Simulation summary

formula & case & method & remark & result \\
\hline
hydroxylated monoclinic HfO2(-111), with 2.3 terminal OH and 2.3 bridging OH per nm², after adsorbing 0.8 HF per nm² & reaction HF(g) → HF(surface, split or whole), 1.31 nm² cell & RPBE//r²SCAN+rVV10 & not checked against measurements & mean energy change of the reaction on going from zero to this coverage -1.50 eV \\
Br-adsorbed Al(110) (θ = 4.4 Br/nm², initially adsorbate-free surface) & reaction HBr(g) → Br(surface) + 1/2 H2(g), in-plane supercell area: 0.90 nm2 & rev-vdW-DF2//r²SCAN+rVV10 & r2SCAN+rVV10 missed its lab check & mean energy change of the reaction on going from zero to this coverage -1.54 eV \\
O-adsorbed Cu(111) (θ = 18.2 O/nm², initially adsorbate-free surface) & reaction 1/2 O2(g) → O(surface), in-plane supercell area: 0.66 nm2 & RPBE//r²SCAN+rVV10 & r2SCAN+rVV10 missed its lab check; a rebuilt layer, which a real surface needn't reach; r2SCAN+rVV10's magnetism here may be an artefact & mean energy change of the reaction on going from zero to this coverage -0.89 eV; mean energy change of the reaction on going from 13.7 nm⁻² to this coverage -0.61 eV \\
silicon (110), monolayer hydrogen-terminated (one H per top Si atom), after 2.4 H per nm² are replaced by bromine & reaction H(surface) + HBr(g) → Br(surface) + H2(g), in-plane supercell area: 1.25 nm2 & r²SCAN+rVV10 & this method missed its lab check on metals & mean energy change of the reaction on going from zero to this coverage -0.89 eV; mean energy change of the reaction on going from 0.8 nm⁻² to this coverage -0.88 eV \\
initially bare Si0.5Ge0.5(100), with buckled dimers (p(2×2)), after adsorbing 3.3 Br per nm² & reaction HBr(g) → Br(surface) + 1/2 H2(g), in-plane supercell area: 1.23 nm2 & r²SCAN+rVV10 & this method missed its lab check on metals; one random arrangement of the alloy & mean energy change of the reaction on going from zero to this coverage -1.73 eV \\